Computed values

Cs2SnCl2I2 in I4/mmm; PET-OMAD-S+D3(BJ) (machine-learned potential); E_form: -1.61 eV per atom